Calculated properties

r2SCAN+rVV10 predicts that zincblende gallium arsenide(1 0 0) surface has a γ_surf of 1.1 J m-2. Measurements on GaAs (zinc-blende, F-43m) find a surface energy of 0.86 J/m² ((110) face).

strained cells' stresses (r2SCAN) predicts that Rb₄HgGa₁₂Sb₆P₄ in I4̄3m, No. 217 (temperature: 900, bands: hse06, carriers: electrons, doping: 19) has a longitudinal modulus M passed to AMSET of 103 GPa.

HSEsol predicts that zinc-blende InP in F-43m (no spin) has a theoretical E_gap of 1.4 eV. Measurements on InP (F-43m) find a band gap of 1.35 eV (300 K).

r2SCAN gives stannite Cu2ZnGeS4 in I-42m a lattice thermal conductivity along the a axis at room temperature from the Boltzmann transport equation with r2SCAN of 9.76 W/(m K), a κph(300 K) parallel to b from the Peierls–Boltzmann equation at the r²SCAN level of 9.76 W/(m K), a κL along c at room temperature (r2SCAN-BTE) of 8.49 W/(m K), a mean free path above which phonons carry half of the heat at room temperature (Boltzmann transport, r²SCAN) of 171.0 nm, a κL (avg., isotopically pure, 300 K, r2SCAN-BTE) of 9.44 W/(m K) and a fractional four-phonon contribution to the inverse lifetime of heat-carrying phonons at room temperature from Boltzmann transport theory at the r2SCAN level of 13.7 %.

Boltzmann equation in PET-MAD, on a structure that the potential relaxed and DFT didn't gives MgTaCoPdSb₂ in I2₁2₁2₁, No. 24 (temperature: 300) an average κL at room temperature (MLIP, BTE) of 5.86 W/(m K), a κph at room temperature along the most thermally conductive direction, from the BTE using a machine learning potential (MLP) of 6.38 W/(m K), a lattice thermal conductivity along the least conductive direction at room temperature (BTE, machine-learned potential) of 5.38 W/(m K), a κL anisotropy (max/min) at room temperature from the phonon BTE with an ML potential of 1.19, an orientation-averaged phonon thermal conductivity at room temperature excluding phonon-isotope scattering (BTE with MLIP force constants) of 5.90 W/(m K) and a mean relative phonon linewidth at room temperature (BTE, machine-learning potential) of 1.00 %.

r2SCAN predicts that the (4 0 1̄) surface plane of Sc-Zr-Os compound ScZr₄Os₅ in C2/m, No. 12 has a WF of 3.9 eV.

r2SCAN gives scandium tantalate(0 1 1) surface in P2₁/c, No. 14 a γ_surf of 0.9 J m-2.

r2SCAN, from the optical spectrum gives Ca₂Al₃Zr₁₄N₁₉ (calcium aluminum zirconium nitride) in P3m1, No. 156 a plasma frequency of the Drude term of 5.00 eV.